## MoP in P-6m2, free-standing 0.65 nm thick (11-20) film, 4 atomic layers, with 5.6 O atoms/nm² adsorbed in an ordered layer on the top face, 300 K, current along [1-100]
RPBE on rescaled r2SCAN geometries results
remark: not checked against measurements; a lower magnetic state may have been missed; functionals differ widely on its moments; very sensitive to the Fermi level
ballistic conductance per unit width: 1.57 G₀/nm
ballistic conductance per unit cross-sectional area: 0.187 ×10¹⁵ S/m²
ballistic conductance per area normalized to the bulk value: 0.312
ratio of electrical conductivity to that of the bulk for a common constant relaxation time: 0.0872
relative contribution of the majority spin channel to the total ballistic conductance: 50 %
G_bal/G_bal,clean along the same crystal direction: 0.515

## zinc blende SiGe, defect pair of B incorporated on the Ge sublattice and the Si vacancy, an ordered alloy, charge -1, C3v symmetry, local vibrational mode: the highest of 3, 2-fold degenerate
r2SCAN results
remark: the ground state's spin is unsure; a nearby empty level may soften the modes too much; another spin is lower in r2SCAN
harmonic vibrational wavenumber: 682 cm-1
vibrational wavenumber in the harmonic approximation using a cell with 64 sites and a single k point: 686 cm-1
harmonic LVM frequency for ¹⁰B instead of ¹¹B at the defect B site: 709 cm-1

## α-quartz SiO2(10-10) with 7.6 vicinal silanols per nm², etch step (*O)SiF3 + HF(g) → *OH + SiF4(g) (HF breaking the last Si-O back bond, with a neighbouring group of the surface as the proton's relay; once the site has reacted with 2 HF), 1.31 nm² cell
r2SCAN+rVV10 results
remark: other bonds change too
minimum of the two new O-H bond lengths in the product: 0.96 Å
interatomic distance of the longer newly formed O-H bond in the product: 0.97 Å

## gaseous Pd(C8H11O2)2 (C8H11O2 has SMILES CC(=O)C1=C([O-])CCCC1), from the crystal with space group Pbca, 4 formula units per primitive cell
rev-vdW-DF2 results
lowest harmonic frequency: 20 cm-1

## In-Ga-Zn oxide (amorphous, 1:1:2 metal atomic ratio), O atom (bonded to 1 In, 1 Ga and 1 Zn; 3.14 Å from the defect) at interstitial H (charge +1; as a hydroxyl; nearest metals Ga at 2.5 Å, In at 2.7 Å, Zn at 2.7 Å, Zn at 2.7 Å and Zn at 2.9 Å)
LAK on r2SCAN geometries results
remark: such values missed their lab check; a learned potential made the glass
¹⁷O quadrupole coupling constant (C_Q): 4.93 MHz

## the reaction SiH2I2* → SiHI2* + H* on Si-terminated CoSi2(111) precovered with 3.4 acac per nm², 1.49 nm² cell, acac: acetylacetonate
harmonic transition-state theory on RPBE//rev-vdW-DF2 results
remark: the layer has a lower arrangement that the search missed; the surface itself rearranges; counts from the reactant's rearranged layer; the top may be too high, as its layer is in a higher form than the reactant's
log10 of the reactive sticking coefficient at 300 °C, neglecting site blocking by the layer: -24.9

## aluminum nitride, defect pair of Be incorporated on the Al sublattice and Sc incorporated on the Al sublattice, charge 0, spin 1/2, about C1 symmetry, nucleus: Be with 3 N at 1.68 to 1.74 Å, part of the defect, 2.6 Å from the atom with the most spin
HSE06 results
⁹Be isotropic hyperfine interaction constant a: 1.03 MHz
⁹Be anisotropic hyperfine parameter b (A∥ = a + 2b): -0.56 MHz
⁹Be quadrupole coupling constant: 2.03 MHz
nuclear quadrupole coupling asymmetry η: 0.01
Voronoi spin population of the atom: 0.006 electrons
l = 0 projected spin population in the atom's PAW sphere: -0.001 electrons

## hydroxylated (-111) face of monoclinic-phase HfO2 with singly coordinated OH at 2.3 nm⁻² and bridging OH at 2.3 nm⁻², band of the Hf-O stretch of OH bonded to two Hf (mixed with the bend of OH bonded to two Hf; the higher in wavenumber of 2 such; one mode per cell) at the reacting site before the step O-HfCl3* + H2O → O-HfCl2(OH)* + HCl (earlier: HfCl4 binds at O-H and loses Cl as HCl), 1.3 nm² per periodic cell
r2SCAN+rVV10 results
remark: not checked against measurements; less sure, as it couples to atoms that were held
IR intensity per cell with the field normal to the surface: 0.2 km/mol